Calculations on BiTaTe2Se2 [P3m1] with r2SCAN meta-GGA yield an average DOS within approximately ±0.2 eV of the Fermi level of 0.681 states/eV per atom. With optB88-vdW, we obtain for Ge7C [P3m1] (remark: doubtful) an average DOS within approximately ±0.2 eV of the Fermi level of 0.076 states/eV per atom. Calculations on Nb2AsP [Imm2] with DFT (PBE) (remark: doubtful) yield an average DOS within approximately ±0.2 eV of the Fermi level of 0.172 states/eV per atom and an average electron speed at the Fermi level of 3.120 10⁵ m/s. With PBE+SOC, we obtain for WMo [P4/mmm] (on the lattice of WRu) an average DOS within approximately ±0.2 eV of the Fermi level of 1.070 states/eV per atom and an average electron speed at the Fermi level of 4.859 10⁵ m/s. With PBEsol+SOC, we obtain for hcp Cd an average DOS within approximately ±0.2 eV of the Fermi level of 0.221 states/eV per atom and an average electron speed at the Fermi level of 13.81 10⁵ m/s. With DFT-LDA, we obtain for hcp Ru [P6_3/mmc] (under an applied pressure of 10 GPa) an average DOS within approximately ±0.2 eV of the Fermi level of 0.753 states/eV per atom and an average electron speed at the Fermi level of 6.910 10⁵ m/s. Calculations on NaBaSnBiO6 [F-43m] with TPSS (remark: doubtful) yield an average DOS within approximately ±0.2 eV of the Fermi level of 0.103 states/eV per atom. With PBE+D3(BJ), we obtain for SiC [P63/mmc] an average DOS within approximately ±0.2 eV of the Fermi level of 0.113 states/eV per atom and an E − E(P63mc) of 713.7 meV/atom. With PBE+D3(BJ), we obtain for SrAu2 [P6/mmm] (biaxially strained by -0.5% in the (0001) plane) an average DOS within approximately ±0.2 eV of the Fermi level of 0.321 states/eV per atom, an average electron speed at the Fermi level of 8.132 10⁵ m/s, a strain energy E_s of 0.700 meV/atom and a mean in-plane stress (negative in compression) of -0.873 GPa. Calculations on PtPb4 [Ccce] with rVV10 yield an average DOS within approximately ±0.2 eV of the Fermi level of 0.477 states/eV per atom. With optB86b-vdW, we obtain for Mn6PbGe [P-6m2] an average DOS within approximately ±0.2 eV of the Fermi level of 1.093 states/eV per atom, a spin polarization P close to the Fermi level of 26.96 % and a highest spin moment of any atom of 1.662 μB. With r2SCAN meta-GGA, we obtain for AlMoPt2 [Pmm2] an average DOS within approximately ±0.2 eV of the Fermi level of 0.541 states/eV per atom and an average electron speed at the Fermi level of 3.677 10⁵ m/s. With DFT (PBEsol), we obtain for TiNbN2 [R-3m] an average DOS within approximately ±0.2 eV of the Fermi level of 0.408 states/eV per atom and an average electron speed at the Fermi level of 7.401 10⁵ m/s. Calculations on VFeCoGe [F-43m] (-1.5% strain applied along the [111] axis) with DFT (PBEsol) yield an average DOS within approximately ±0.2 eV of the Fermi level of 0.531 states/eV per atom, an average electron speed at the Fermi level of 1.865 10⁵ m/s, a spin polarization P close to the Fermi level of 78.09 % and a highest spin moment of any atom of 1.097 μB. With DFT-LDA, we obtain for 1T-RhTe2 an average DOS within approximately ±0.2 eV of the Fermi level of 0.545 states/eV per atom and an average electron speed at the Fermi level of 6.588 10⁵ m/s. Calculations on CuZnH4 [Cmmm] with DFT (PBE) yield an average DOS within approximately ±0.2 eV of the Fermi level of 0.190 states/eV per atom.